Crystal  System  Theory  Remark  Result
amorphous SiO2 with 4.1 OH/nm²  reaction [C2H3O2]* + Ru(PhEt)(Et-chd) → [C2H3O2]Ru(PhEt)* + Et-chd (Ru(PhEt)(Et-chd) = (1-ethyl-1,4-cyclohexadiene)(ethylbenzene)ruthenium) at a full inhibitor layer of acetic acid (bound by AcOH + OH* → C2H3O2* + H2O; 3.4 per nm²), at a gas pressure of 10 Pa, in a 1.45 nm² simulation cell  transition-state theory on r²SCAN+rVV10  not checked against measurements; from a constrained structure, not a true saddle; one patch of a glass that a learned potential made; the products lie above the transition state; the slab has a lower form; with estimated vibrations  Arrhenius activation energy for reaction from the adsorbed state (250 °C) 2.39 eV; log10 of the pre-exponential factor for the reaction from the adsorbed state in s⁻¹ at 250 °C 13.0; log10 of the rate constant from the adsorbed state in s⁻¹ at 250 °C -10.0; log10 of the probability of reaction per gas-surface collision at 250 °C -22.7
clean Cu(111) surface  reaction Hf(NMe2)4 → C8H23HfN4* + H* (by C-H scission; Hf(NMe2)4 = tetrakis(dimethylamido)hafnium) at a full inhibitor layer of trichloro(propyl)silane (bound by Si(nPr)Cl3 → SiC3H7Cl2* + Cl*; 2.0 per nm²), less one molecule per cell,, at a gas pressure of 10 Pa, in a 1.48 nm² simulation cell  transition-state theory on r²SCAN+rVV10  not checked against measurements; the inhibitors move aside, over an unknown barrier; with estimated vibrations  Arrhenius activation energy for reaction from the adsorbed state (250 °C) 0.58 eV; log10 of the pre-exponential factor for the reaction from the adsorbed state in s⁻¹ at 250 °C 9.9; log10 of the rate constant from the adsorbed state in s⁻¹ at 250 °C 4.3; decadic logarithm of the reverse reaction rate constant, k in s⁻¹, at 250 °C 8.3; log10 of the probability of reaction per gas-surface collision at 250 °C -3.8
a-Si3N4 with 4.3 NH2/nm² and 4.3 NH/nm²  reaction NH2* + AcOH → OAc* + NH3 (AcOH = acetic acid), at a gas pressure of 10 Pa, in a 1.16 nm² simulation cell  transition-state theory on HSE06-D3(BJ)//r²SCAN+rVV10  r2SCAN+rVV10 missed its lab check on sticking probabilities; an unconfirmed saddle; its edge-sharing tetrahedra may be unusually reactive; one patch of a glass that a learned potential made; the slab has a lower form; with estimated vibrations  Arrhenius activation energy for reaction from the adsorbed state (250 °C) 0.89 eV; log10 of the rate constant from the adsorbed state in s⁻¹ at 250 °C 4.7; decadic logarithm of the reverse reaction rate constant, k in s⁻¹, at 250 °C 4.8; log10 of the probability of reaction per gas-surface collision at 250 °C -4.1
amorphous Ta2O5 with 4.7 OH/nm²  reaction O-[C3H9Si]* + Hf(NMe2)4 → O-Hf(NMe2)3* + [C3H9Si]NMe2 (Hf(NMe2)4 = tetrakis(dimethylamido)hafnium) at a full inhibitor layer of (dimethylamino)trimethylsilane (bound by SiMe3(NMe2) + H* → SiC3H9* + C2H7N; 3.9 per nm²), at a gas pressure of 10 Pa, in a 1.27 nm² simulation cell  transition-state theory on r²SCAN+rVV10  not checked against measurements; from a constrained structure, not a true saddle; one patch of a glass that a learned potential made; the slab has a lower form; with estimated vibrations  Arrhenius activation energy for reaction from the adsorbed state (250 °C) 3.30 eV; log10 of the pre-exponential factor for the reaction from the adsorbed state in s⁻¹ at 250 °C 8.5; log10 of the rate constant from the adsorbed state in s⁻¹ at 250 °C -23.3; log10 of the probability of reaction per gas-surface collision at 250 °C -36.9
bare Ru(0001)  reaction HfCl4 → HfCl3* + Cl* at a full inhibitor layer of 1,2,4-triazole (bound by triazole → C2H3N3*; 3.8 per nm²), 1.57 nm² cell, gas at 10 Pa  transition-state theory on r²SCAN+rVV10  not checked against measurements; an unconfirmed saddle; the inhibitors move aside, over an unknown barrier; with estimated vibrations  Arrhenius activation energy for reaction from the adsorbed state (250 °C) 0.89 eV; log10 of the pre-exponential factor for the reaction from the adsorbed state in s⁻¹ at 250 °C 13.1; log10 of the rate constant from the adsorbed state in s⁻¹ at 250 °C 4.5; decadic logarithm of the reverse reaction rate constant, k in s⁻¹, at 250 °C 7.1; log10 of forward reaction events per site per second at 250 °C, disregarding the reverse reaction 4.0
clean W(110) surface  reaction benzaldehyde → C7H5O* + H* (by C-H scission), at a gas pressure of 10 Pa, in a 1.13 nm² simulation cell  transition-state theory on rev-vdW-DF2//r²SCAN+rVV10  this method missed its lab check on sticking probabilities; a lower path may exist  Arrhenius activation energy for reaction from the adsorbed state (250 °C) 0.49 eV; log10 of the rate constant from the adsorbed state in s⁻¹ at 250 °C 8.5; decadic logarithm of the reverse reaction rate constant, k in s⁻¹, at 250 °C 4.1; log10 of the probability of reaction per gas-surface collision at 250 °C 0.0
amorphous Al2O3 with 7.2 OH/nm²  reaction C2H5O* + H2O → EtOH + OH* at a full inhibitor layer of ethanol (bound by EtOH + OH* → C2H5O* + H2O; 5.4 per nm²), at a gas pressure of 10 Pa, in a 1.11 nm² simulation cell  transition-state theory on r²SCAN+rVV10  this method missed its lab check on layers' densities and losses; one patch of a glass that a learned potential made; the reference surface relaxed to a lower form; the slab has a lower form  Arrhenius activation energy for reaction from the adsorbed state (250 °C) 0.73 eV; log10 of the pre-exponential factor for the reaction from the adsorbed state in s⁻¹ at 250 °C 12.4; log10 of the rate constant from the adsorbed state in s⁻¹ at 250 °C 5.3; decadic logarithm of the reverse reaction rate constant, k in s⁻¹, at 250 °C 12.4; log10 of the probability of reaction per gas-surface collision at 250 °C -3.5
amorphous HfO2 with 6.7 OH/nm²  reaction O-H* + Hf(MeCp)2Me2 → O-Hf(MeCp)2Me* + CH4 (Hf(MeCp)2Me2 = dimethylbis(methylcyclopentadienyl)hafnium) at a full inhibitor layer of butanethiol (bound by BuSH + OH* → C4H9S* + H2O; 3.3 per nm²), less one molecule per cell,, at a gas pressure of 10 Pa, in a 1.19 nm² simulation cell  transition-state theory on HSE06-D3(BJ)//r²SCAN+rVV10  not checked against measurements; one patch of a glass that a learned potential made; with estimated vibrations  Arrhenius activation energy for reaction from the adsorbed state (250 °C) 0.40 eV; log10 of the rate constant from the adsorbed state in s⁻¹ at 250 °C 7.9; decadic logarithm of the reverse reaction rate constant, k in s⁻¹, at 250 °C -10.5; log10 of the probability of reaction per gas-surface collision at 250 °C -2.1
amorphous Si2N2O slab bearing NH2 (1.7 nm⁻²), OH (3.4 nm⁻²) and NH (3.4 nm⁻²)  reaction O-H* + SiH3Me → O-SiH2Me* + H2 (SiH3Me = methylsilane), at a gas pressure of 10 Pa, in a 1.18 nm² simulation cell  transition-state theory on HSE06-D3(BJ)//r²SCAN+rVV10  r2SCAN+rVV10 missed its lab check on sticking probabilities; its edge-sharing tetrahedra may be unusually reactive; one patch of a glass that a learned potential made; the slab has a lower form  Arrhenius activation energy for reaction from the adsorbed state (250 °C) 1.27 eV; log10 of the rate constant from the adsorbed state in s⁻¹ at 250 °C -0.9; decadic logarithm of the reverse reaction rate constant, k in s⁻¹, at 250 °C -7.2; log10 of the probability of reaction per gas-surface collision at 250 °C -12.4
4H-SiC(0001), with one OH on each top Si atom  reaction O-H* + RuO4 → O-RuO3(OH)*, 0.98 nm² cell, gas at 10 Pa  transition-state theory on rev-vdW-DF2//r²SCAN+rVV10  this method missed its lab check on sticking probabilities; a higher saddle may lie on the way; an electron probably moves on adsorption; on the hexagonally stacked one of this polytype's two terraces; the path was followed in a higher electronic state  Arrhenius activation energy for reaction from the adsorbed state (250 °C) 1.27 eV; log10 of the rate constant from the adsorbed state in s⁻¹ at 250 °C -0.6; log10 of forward reaction events per site per second at 250 °C, disregarding the reverse reaction -9.9
amorphous TiO2 with 4.1 OH/nm²  reaction O-H* + TiCl4 → O-TiCl3* + HCl at a full inhibitor layer of acetic acid (bound by AcOH + OH* → C2H3O2* + H2O; 4.1 per nm²), less one molecule per cell,, at a gas pressure of 10 Pa, in a 1.46 nm² simulation cell  transition-state theory on optB88-vdW//r²SCAN+rVV10  not checked against measurements; one patch of a glass that a learned potential made; with estimated vibrations  Arrhenius activation energy for reaction from the adsorbed state (250 °C) 0.32 eV; log10 of the rate constant from the adsorbed state in s⁻¹ at 250 °C 10.0; decadic logarithm of the reverse reaction rate constant, k in s⁻¹, at 250 °C 8.7; Ea for desorption of the gaseous product (Arrhenius, 250 °C) 0.29 eV; decadic logarithm of the rate constant for release of the gaseous product from the surface in s⁻¹ at 250 °C 12.4; log10 of the probability of reaction per gas-surface collision at 250 °C -0.1
bare C54-TiSi2(001)  reaction EtOH → OEt* + H* (by O-H scission; EtOH = ethanol), 1.57 nm² cell, gas at 10 Pa  transition-state theory on optB88-vdW//r²SCAN+rVV10  r2SCAN+rVV10 missed its lab check on sticking probabilities; the slab has a lower form  Arrhenius activation energy for reaction from the adsorbed state (250 °C) 0.34 eV; log10 of the rate constant from the adsorbed state in s⁻¹ at 250 °C 9.7; log10 of the probability of reaction per gas-surface collision at 250 °C 0.0